ErMn2Ge2 [I4/mmm], (103) face by r²SCAN -> E_vac − E_F 3.98 eV
Ag2Au2In [C2/c], (20-1) face by r²SCAN -> E_vac − E_F 4.64 eV
BaCu4S4 [I4/m], (100) face by r²SCAN -> E_vac − E_F 3.84 eV
ScNiSi3 [Cmmm], (100) face, non-spin-polarized by r²SCAN -> E_vac − E_F 4.64 eV
HfTi2N4 [Cmcm], (011) face by r²SCAN+rVV10 -> E_vac − E_F 5.69 eV
Fe2NiB [Pnma], (031) surface by r²SCAN -> E_vac − E_F 4.84 eV
Cr2B [I4/mcm], (312) surface, no spin by r²SCAN -> E_vac − E_F 4.59 eV [lab value: Cr2B (phase not stated): work function = 2.58 eV (298 K)]
ScHf4NbSi4 [P4/m], (201) surface by r²SCAN -> E_vac − E_F 4.17 eV